Simulation summary

compound	space group	case	theory	remark	result
wurtzite beryllia	-	O monovacancy, net spin 0 μB at charge -2 and 1 μB at charge -3	DFT-r2SCAN	a lower electronic state was found; one charge is never the lowest (negative U); one vibration describes it poorly; such values missed their lab check	Huang–Rhys factor in charge state -2, starting from the geometry of charge state -3 27; effective mode energy in charge state -2, one-dimensional -2/-3 configuration coordinate 77 meV; Huang–Rhys factor in charge state -3, starting from the geometry of charge state -2 22; effective mode energy in charge state -3, one-dimensional -2/-3 configuration coordinate 52 meV; emission linewidth at 0 K for hole capture by the -3 charge state 0.70 eV
alpha-quartz SiO2	P3221	Mg on Si's site next to P on Si's site, net spin 0 μB at charge +1 and 1 μB at charge 0, in a metastable form at charge 0	DFT-r2SCAN	it has rearranged away from the named sites; the spin is unsure; one vibration describes it poorly; one charge would lose its carrier to a band; from an extrapolated curve; such values missed their lab check	Huang–Rhys factor in charge state +1, starting from the geometry of charge state 0 7.2
ordered Hf$_{0.5}$Zr$_{0.5}$O$_{2}$	Pc, no. 7	defect pair of a substitutional F impurity at the O site and a H interstitial, on the O site with 1 Hf + 2 Zr neighbours at a mean 2.11 Å, net spin 1 μB at charge -1 and 0 μB at charge -2	HISS	one charge is never the lowest (negative U); one vibration describes it poorly; from an extrapolated curve; such values missed their lab check	Huang–Rhys factor in charge state -2, starting from the geometry of charge state -1 78
diamond cubic Si	Fd-3m	Au on Si's site next to interstitial Si, net spin 0 μB at charge +1 and 1 μB at charge 0	DD-r²SCAN	it has rearranged away from the named sites; one charge is never the lowest (negative U); one vibration describes it poorly; such values missed their lab check	Huang–Rhys factor in charge state +1, starting from the geometry of charge state 0 31; effective mode energy in charge state +1, one-dimensional +1/0 configuration coordinate 6 meV; effective mode energy in charge state 0, one-dimensional +1/0 configuration coordinate 8 meV
monoclinic hafnium dioxide	-	Ni interstitial, net spin 1 μB at charge -1 and 0 μB at charge -2	DFT-r2SCAN	one charge is never the lowest (negative U); one vibration describes it poorly; such values missed their lab check	Huang–Rhys factor in charge state -1, starting from the geometry of charge state -2 49; effective mode energy in charge state -1, one-dimensional -1/-2 configuration coordinate 30 meV; effective mode energy in charge state -2, one-dimensional -1/-2 configuration coordinate 23 meV
A-type lanthanum(III) oxide	-	substitutional C impurity at the La site, net spin 1 μB at charge 0 and 0 μB at charge -1, in a metastable form at charge 0	HISS	it has rearranged away from the named sites; one charge is never the lowest (negative U); one vibration describes it poorly; such values missed their lab check	Huang–Rhys factor in charge state 0, starting from the geometry of charge state -1 59; effective mode energy in charge state 0, one-dimensional 0/-1 configuration coordinate 33 meV; Huang–Rhys factor in charge state -1, starting from the geometry of charge state 0 42; effective mode energy in charge state -1, one-dimensional 0/-1 configuration coordinate 47 meV
wurtzite GaN	P63mc	Sn on Ga's site next to interstitial H, net spin 0 μB at charge +2 and 1 μB at charge +1, in a metastable form at charge +2	DFT-HSE06	one charge is never the lowest (negative U); the pair isn't bound at some charges; one vibration describes it poorly; from an extrapolated curve; such values missed their lab check	Huang–Rhys factor in charge state +1, starting from the geometry of charge state +2 37
monoclinic ZrO2	P21/c	interstitial N, net spin 0 μB at charge -1 and 1 μB at charge -2	HISS	a lower electronic state was found; one charge is never the lowest (negative U); one vibration describes it poorly; from an extrapolated curve; such values missed their lab check	Huang–Rhys factor in charge state -2, starting from the geometry of charge state -1 100
zinc(II) oxide	-	defect pair of a substitutional Cu impurity at the Zn site and an O monovacancy, net spin 0 μB at charge +1 and 1 μB at charge 0	DFT-r2SCAN	one charge is never the lowest (negative U); one vibration describes it poorly; such values missed their lab check	Huang–Rhys factor in charge state +1, starting from the geometry of charge state 0 98; effective mode energy in charge state +1, one-dimensional +1/0 configuration coordinate 11 meV; effective mode energy in charge state 0, one-dimensional +1/0 configuration coordinate 16 meV
InGaZnO4	P2/m	Zn on Ga's site next to a vacancy of Ga, with its cations ordered, net spin 1 μB at charge -1 and 0 μB at charge -2	DFT-r2SCAN	one charge is never the lowest (negative U); the spin is unsure; the pair isn't bound at some charges; one vibration describes it poorly; from an extrapolated curve; such values missed their lab check	Huang–Rhys factor in charge state -1, starting from the geometry of charge state -2 46
beta-Ga2O3	C2/m	Se on O's site, on the O site with 3 Ga neighbours at a mean 1.91 Å, net spin 0 μB at charge +2 and 1 μB at charge +1	HISS	a lower electronic state was found; one charge is never the lowest (negative U); one vibration describes it poorly; such values missed their lab check	Huang–Rhys factor in charge state +2, starting from the geometry of charge state +1 48; effective mode energy in charge state +2, one-dimensional +2/+1 configuration coordinate 56 meV; Huang–Rhys factor in charge state +1, starting from the geometry of charge state +2 70; effective mode energy in charge state +1, one-dimensional +2/+1 configuration coordinate 33 meV
wurtzite AlN	P63mc	interstitial O, net spin 1 μB at charge -1 and 0 μB at charge -2, in a metastable form at charge -2	DFT-HSE06	one charge is never the lowest (negative U); one vibration describes it poorly; such values missed their lab check	Huang–Rhys factor in charge state -1, starting from the geometry of charge state -2 34; effective mode energy in charge state -1, one-dimensional -1/-2 configuration coordinate 42 meV; Huang–Rhys factor in charge state -2, starting from the geometry of charge state -1 37; effective mode energy in charge state -2, one-dimensional -1/-2 configuration coordinate 45 meV; emission linewidth at 0 K for hole capture by the -2 charge state 0.49 eV
sinoite (disilicon dinitride oxide)	-	substitutional Bi impurity at the Si site, net spin 1 μB at charge -2 and 0 μB at charge -3, in a metastable form at charge -2	DFT-r2SCAN	it has rearranged away from the named sites; one charge is never the lowest (negative U); the same atoms are lower as another defect; one vibration describes it poorly; such values missed their lab check	Huang–Rhys factor in charge state -2, starting from the geometry of charge state -3 64; effective mode energy in charge state -2, one-dimensional -2/-3 configuration coordinate 13 meV; Huang–Rhys factor in charge state -3, starting from the geometry of charge state -2 86; effective mode energy in charge state -3, one-dimensional -2/-3 configuration coordinate 19 meV; emission linewidth at 0 K for hole capture by the -3 charge state 0.44 eV
magnesia	-	substitutional N impurity at the O site, net spin 1 μB at charge +2 and 2 μB at charge +1	DFT-HSE06	one charge is never the lowest (negative U); a lower electronic state was found; one vibration describes it poorly; from an extrapolated curve; such values missed their lab check	Huang–Rhys factor in charge state +2, starting from the geometry of charge state +1 23
4H-silicon carbide	-	defect pair of a substitutional N impurity at the C site and a substitutional O impurity at the C site, on the hexagonal site of C and the quasi-cubic site of C, net spin 1 μB at charge 0 and 0 μB at charge -1, in a metastable form at charge 0	DFT-r2SCAN	one charge is never the lowest (negative U); it has rearranged away from the named sites; one vibration describes it poorly; from an extrapolated curve; such values missed their lab check	Huang–Rhys factor in charge state -1, starting from the geometry of charge state 0 28
rutile stannic oxide	-	Sn monovacancy, net spin 0 μB at charge 0 and 1 μB at charge -1, in a metastable form at charge 0	DFT-r2SCAN	the same atoms are lower as another defect; a lower electronic state was found; one vibration describes it poorly; such values missed their lab check	Huang–Rhys factor in charge state 0, starting from the geometry of charge state -1 12; effective mode energy in charge state 0, one-dimensional 0/-1 configuration coordinate 60 meV; effective mode energy in charge state -1, one-dimensional 0/-1 configuration coordinate 34 meV
alpha-Al2O3	R-3c	interstitial W, net spin 0 μB at charge 0 and 1 μB at charge -1	DFT-HSE06	a lower electronic state was found; one charge is never the lowest (negative U); one vibration describes it poorly; from an extrapolated curve; such values missed their lab check	Huang–Rhys factor in charge state -1, starting from the geometry of charge state 0 47
bixbyite In2O3	Ia-3	As on O's site, net spin 0 μB at charge +3 and 1 μB at charge +2, in a metastable form at charge +3	DFT-HSE06	it has rearranged away from the named sites; a lower electronic state was found; one charge is never the lowest (negative U); one vibration describes it poorly; such values missed their lab check	Huang–Rhys factor in charge state +3, starting from the geometry of charge state +2 44; effective mode energy in charge state +3, one-dimensional +3/+2 configuration coordinate 50 meV; effective mode energy in charge state +2, one-dimensional +3/+2 configuration coordinate 34 meV
quartz-type germanium oxide	-	substitutional Mg impurity at the Ge site, net spin 4 μB at charge +2 and 3 μB at charge +1, in a metastable form at charge +1	DFT-r2SCAN	it has rearranged away from the named sites; the same atoms are lower as another defect; the spin is unsure; one charge would lose its carrier to a band; one vibration describes it poorly; from an extrapolated curve; such values missed their lab check	Huang–Rhys factor in charge state +2, starting from the geometry of charge state +1 14
Cu2O	Pn-3m	Cl on O's site, net spin 0 μB at charge +1 and 1 μB at charge 0	DFT-r2SCAN	it has rearranged away from the named sites; one charge is never the lowest (negative U); one vibration describes it poorly; one charge would lose its carrier to a band; such values missed their lab check	Huang–Rhys factor in charge state +1, starting from the geometry of charge state 0 6.8; effective mode energy in charge state +1, one-dimensional +1/0 configuration coordinate 15 meV; effective mode energy in charge state 0, one-dimensional +1/0 configuration coordinate 18 meV
fluorite calcium fluoride	-	substitutional O impurity at the F site, net spin 0 μB at charge +1 and 1 μB at charge 0	DFT-HSE06	a lower electronic state was found; one vibration describes it poorly; such values missed their lab check	Huang–Rhys factor in charge state +1, starting from the geometry of charge state 0 47; effective mode energy in charge state +1, one-dimensional +1/0 configuration coordinate 73 meV; Huang–Rhys factor in charge state 0, starting from the geometry of charge state +1 180; effective mode energy in charge state 0, one-dimensional +1/0 configuration coordinate 30 meV
zircon (ZrSiO$_{4}$)	-	substitutional N impurity at the O site, net spin 0 μB at charge +1 and 1 μB at charge 0	DD-r²SCAN	one charge is never the lowest (negative U); the same atoms are lower as another defect; a lower electronic state was found; one vibration describes it poorly; such values missed their lab check	Huang–Rhys factor in charge state +1, starting from the geometry of charge state 0 28; effective mode energy in charge state +1, one-dimensional +1/0 configuration coordinate 78 meV; Huang–Rhys factor in charge state 0, starting from the geometry of charge state +1 130; effective mode energy in charge state 0, one-dimensional +1/0 configuration coordinate 39 meV